With HSE06, we obtain for P substituting for Se (site 2 of 2) in Zn8S3Se2Te3 (Pm) (1 in 4) (remark: doubtful: it includes the strain energy of another functional's geometry) a substitution energy of 2.16 eV.
Calculations on the Ca<sub>Hf</sub> defect in HfSi<sub>2</sub> (C2/c, No. 15) (1 in every 10 substituted) with PBEsol yield a substitution energy of 1.50 eV.
With r²SCAN, we obtain for the I<sub>S</sub> defect (6-fold site) in BaHfS<sub>3</sub> (Cmmm, No. 65) (1 in every 18 substituted) a substitution energy of 1.52 eV.
With r2SCAN+rVV10, we obtain for Sn substituting for Ag in chalcopyrite AgAlS2 (I-42d) (1 in 8) a substitution energy of 2.38 eV.